Q: What does r²SCAN give for a Ga atom (bonded to 4 O; 3.35 Å from the defect) at interstitial H (charge +1; as a hydroxyl; nearest metals Ga at 2.3 Å, Ga at 2.7 Å, In at 2.7 Å, Ga at 2.8 Å and Ga at 2.9 Å) in amorphous In-Ga-O with In:Ga = 1:2 (remark: such values missed their lab check; a learned potential made the glass; includes a lasting rearrangement of the glass)?
A: The ⁷¹Ga NMR quadrupolar coupling parameter C_Q is -8.7 MHz and the quadrupolar asymmetry is 0.49.

Q: What does LAK on r2SCAN geometries give for a Ga atom (bonded to 5 O; 3.25 Å from the defect) at interstitial H (charge +1; as a hydroxyl; nearest metals Ga at 2.5 Å, Ga at 2.5 Å, Ga at 2.8 Å, Ga at 2.9 Å and Ga at 3.2 Å) in Ga₂O₃ with an amorphous structure (remark: such values missed their lab check; a learned potential made the glass; includes a lasting rearrangement of the glass)?
A: The ⁷¹Ga NMR quadrupolar coupling parameter C_Q is -9.4 MHz.

Q: What does HSE06 on r2SCAN geometries give for a Ga atom (bonded to 4 O; 3.14 Å from the defect) at an O vacancy with one H 2.5 Å away (charge -1; as H on metal; the missing O was bonded to 1 Ga and 2 Zn; the metals nearest to the vacant site are Ga at 1.6 Å, Zn at 1.7 Å, Zn at 2.2 Å, Ga at 2.9 Å and Ga at 3.3 Å) in amorphous Ga-Zn-O with Ga:Zn = 1:1 (remark: such values missed their lab check; a learned potential made the glass; metals trap two of the electrons)?
A: The ⁷¹Ga NMR quadrupolar coupling parameter C_Q is 20.3 MHz.

Q: What does HSE06 on r2SCAN geometries give for a Ga atom (bonded to 4 O; to 5 O without the defect; 2.11 Å from the defect) at an O vacancy (charge +2; the missing O was bonded to 2 In and 1 Ga; nearest metals Ga at 2.1 Å, In at 2.2 Å, In at 2.3 Å, In at 3.2 Å and Zn at 3.3 Å) in non-crystalline In–Ga–Zn oxide with [In]:[Ga]:[Zn] = 3:1:1 (remark: such values missed their lab check; a learned potential made the glass; includes a lasting rearrangement of the glass; the sign means little, as η is near 1)?
A: The ⁷¹Ga NMR quadrupolar coupling parameter C_Q is -8.3 MHz.

Task: estimate the r²SCAN result for a Ga atom (bonded to 5 O; 3.54 Å from the defect) at an O vacancy (charge 0; the missing O was bonded to 1 In and 2 Ga; nearest metals Ga at 1.5 Å, In at 1.9 Å, Ga at 2.2 Å, Ga at 3.4 Å and Ga at 3.5 Å) in non-crystalline In–Ga–Zn oxide with [In]:[Ga]:[Zn] = 3:2:1 (remark: such values missed their lab check; a learned potential made the glass).
Answer: ⁷¹Ga NMR quadrupolar coupling parameter C_Q 12.2 MHz and quadrupolar asymmetry 0.82

Q: What does LAK on r2SCAN geometries give for a Ga atom (bonded to 4 O; 3.73 Å from the defect) at an O vacancy (charge +2; the missing O was bonded to 1 In, 2 Ga and 1 Zn; nearest metals Ga at 1.9 Å, Zn at 2.2 Å, In at 2.3 Å, Ga at 2.4 Å and Ga at 3.5 Å) in non-crystalline In–Ga–Zn oxide with [In]:[Ga]:[Zn] = 1:4:1 (remark: such values missed their lab check; a learned potential made the glass; includes a lasting rearrangement of the glass)?
A: The ⁷¹Ga NMR quadrupolar coupling parameter C_Q is -19.1 MHz.

Task: estimate the LAK on r2SCAN geometries result for a Ga atom (bonded to 4 O at 1.80 to 1.95 Å) in non-crystalline In–Ga–Zn oxide with [In]:[Ga]:[Zn] = 1:2:1 (defect-free, melt-quenched sample 7) (remark: such values missed their lab check; a learned potential made the glass).
Answer: ⁷¹Ga NMR quadrupolar coupling parameter C_Q -20.4 MHz

Task: estimate the r²SCAN result for a Ga atom (bonded to 4 O; 3.23 Å from the defect) at an O vacancy with one H 3.6 Å away (charge -1; as H on metal; the missing O was bonded to 2 Ga and 1 Zn; the metals nearest to the vacant site are Ga at 1.5 Å, Ga at 1.6 Å, Zn at 2.1 Å, Ga at 3.2 Å and Ga at 3.2 Å) in amorphous Ga-Zn-O with Ga:Zn = 2:1 (remark: such values missed their lab check; a learned potential made the glass; metals trap two of the electrons; includes a lasting rearrangement of the glass).
Answer: ⁷¹Ga NMR quadrupolar coupling parameter C_Q 16.8 MHz and quadrupolar asymmetry 0.39

Q: What does r²SCAN give for a Ga atom (bonded to 5 O; 3.61 Å from the defect) at interstitial H (charge -1; as H on metal; nearest metals Ga at 1.6 Å, Ga at 2.3 Å, Ga at 2.6 Å, Ga at 3.0 Å and Ga at 3.2 Å) in amorphous Ga-Zn-O with Ga:Zn = 5:1 (remark: such values missed their lab check; a learned potential made the glass; usually not the lowest form at this charge)?
A: The ⁷¹Ga NMR quadrupolar coupling parameter C_Q is 14.5 MHz and the quadrupolar asymmetry is 0.29.

Task: estimate the r²SCAN result for a Ga atom (bonded to 4 O; 3.65 Å from the defect) at an O vacancy with one H 2.3 Å away (charge -1; as H on metal; the missing O was bonded to 3 In and 1 Ga; the metals nearest to the vacant site are In at 1.9 Å, In at 1.9 Å, Ga at 2.1 Å, In at 2.6 Å and Ga at 3.6 Å) in InGaZnO₄ with an amorphous structure (remark: such values missed their lab check; a learned potential made the glass; it may ionize in a larger cell; metals trap two of the electrons, and in HSE06 such forms are almost never as stable as charge +1).
Answer: ⁷¹Ga NMR quadrupolar coupling parameter C_Q 11.6 MHz and quadrupolar asymmetry 0.35

Q: What does LAK on r2SCAN geometries give for a Ga atom (bonded to 5 O at 1.88 to 2.01 Å) in amorphous In-Ga-Zn oxide (In:Ga:Zn = 2:3:1) (defect-free, quenched sample 8) (remark: such values missed their lab check; a learned potential made the glass; the sign means little, as η is near 1)?
A: The ⁷¹Ga NMR quadrupolar coupling parameter C_Q is 10.0 MHz.

Task: estimate the LAK on r2SCAN geometries result for a Ga atom (bonded to 4 O; 3.92 Å from the defect) at an O vacancy (charge +2; the missing O was bonded to 3 Ga; nearest metals Ga at 1.8 Å, Ga at 2.0 Å, Ga at 2.3 Å, Ga at 2.5 Å and Ga at 3.2 Å) in amorphous In-Ga-O with In:Ga = 1:5 (remark: such values missed their lab check; a learned potential made the glass; includes a lasting rearrangement of the glass).
Answer: ⁷¹Ga NMR quadrupolar coupling parameter C_Q -18.9 MHz

Task: estimate the r²SCAN result for a Ga atom (with a share of the trapped electrons; neighbours O at 1.90, 1.92 and 1.93 Å; nearest metal Ga at 2.54 Å; 1.48 Å from the defect) at an O vacancy (charge 0; the missing O was bonded to 2 Ga and 1 Zn; nearest metals Ga at 1.5 Å, Ga at 1.7 Å, Zn at 2.0 Å, Zn at 3.5 Å and Ga at 3.6 Å) in non-crystalline In–Ga–Zn oxide with [In]:[Ga]:[Zn] = 1:1:2 (remark: such values missed their lab check; a learned potential made the glass).
Answer: ⁷¹Ga NMR quadrupolar coupling parameter C_Q -21.8 MHz and quadrupolar asymmetry 0.39

Task: estimate the r2SCAN with semicore states result for a Ga atom (bonded to 5 O at 1.87 to 2.15 Å) in amorphous Ga-Zn-O with Ga:Zn = 1:2 (defect-free, melt-quenched sample 5) (remark: such values missed their lab check; a learned potential made the glass).
Answer: ⁷¹Ga NMR quadrupolar coupling parameter C_Q 16.1 MHz

Task: estimate the LAK on r2SCAN geometries result for a Ga atom (bonded to 5 O; 3.84 Å from the defect) at an O vacancy with one H 2.6 Å away (charge -1; as H on metal; the missing O was bonded to 1 In, 1 Ga and 2 Zn; the metals nearest to the vacant site are Ga at 1.6 Å, In at 1.7 Å, Zn at 2.2 Å, Zn at 2.3 Å and Zn at 3.6 Å) in non-crystalline In–Ga–Zn oxide with [In]:[Ga]:[Zn] = 2:1:1 (remark: such values missed their lab check; a learned potential made the glass; metals trap two of the electrons, and in HSE06 such forms are almost never as stable as charge +1; the sign means little, as η is near 1).
Answer: ⁷¹Ga NMR quadrupolar coupling parameter C_Q 12.3 MHz

Q: What does r2SCAN with semicore states give for a Ga atom (bonded to 4 O at 1.81 to 1.88 Å) in non-crystalline In–Ga–Zn oxide with [In]:[Ga]:[Zn] = 2:1:3 (defect-free, melt-quenched sample 4) (remark: such values missed their lab check; a learned potential made the glass)?
A: The ⁷¹Ga NMR quadrupolar coupling parameter C_Q is 18.2 MHz.

Task: estimate the HSE06 on r2SCAN geometries result for a Ga atom (bonded to 4 O; 3.32 Å from the defect) at an O vacancy (charge 0; the missing O was bonded to 1 In, 1 Ga and 2 Zn; nearest metals Ga at 1.6 Å, Zn at 1.7 Å, In at 2.1 Å, Zn at 2.6 Å and Ga at 3.3 Å) in non-crystalline In–Ga–Zn oxide with [In]:[Ga]:[Zn] = 1:1:4 (remark: such values missed their lab check; a learned potential made the glass).
Answer: ⁷¹Ga NMR quadrupolar coupling parameter C_Q -12.4 MHz

Q: What does LAK on r2SCAN geometries give for a Ga atom (bonded to 5 O; 2.02 Å from the defect) at an O vacancy (charge +2; the missing O was bonded to 2 Ga and 1 Zn; nearest metals Ga at 2.0 Å, Zn at 2.2 Å, Ga at 2.2 Å, Ga at 2.9 Å and Ga at 2.9 Å) in non-crystalline In–Ga–Zn oxide with [In]:[Ga]:[Zn] = 1:3:2 (remark: such values missed their lab check; a learned potential made the glass)?
A: The ⁷¹Ga NMR quadrupolar coupling parameter C_Q is -15.9 MHz.

Task: estimate the LAK on r2SCAN geometries result for a Ga atom (bonded to 4 O at 1.81 to 1.86 Å) in amorphous In-Ga-O with In:Ga = 2:1 (defect-free, melt-quenched sample 5) (remark: such values missed their lab check; a learned potential made the glass).
Answer: ⁷¹Ga NMR quadrupolar coupling parameter C_Q 18.1 MHz

Task: estimate the LAK on r2SCAN geometries result for a Ga atom (bonded to 4 O; 2.97 Å from the defect) at an O vacancy (charge +2; the missing O was bonded to 1 Ga and 3 Zn; nearest metals Zn at 2.0 Å, Zn at 2.0 Å, Ga at 2.2 Å, Zn at 2.8 Å and Ga at 3.0 Å) in amorphous In-Ga-Zn oxide (In:Ga:Zn = 1:3:6) (remark: such values missed their lab check; a learned potential made the glass; includes a lasting rearrangement of the glass).
Answer: ⁷¹Ga NMR quadrupolar coupling parameter C_Q 5.6 MHz

Q: What does r²SCAN give for a Ga atom (bonded to 4 O; 2.30 Å from the defect) at an O vacancy (charge +2; the missing O was bonded to 2 In and 2 Ga; nearest metals Ga at 2.3 Å, In at 2.3 Å, Ga at 2.4 Å, In at 2.6 Å and Ga at 3.4 Å) in amorphous In-Ga oxide (In:Ga = 3:1) (remark: such values missed their lab check; a learned potential made the glass; includes a lasting rearrangement of the glass)?
A: The ⁷¹Ga NMR quadrupolar coupling parameter C_Q is 28.6 MHz and the quadrupolar asymmetry is 0.51.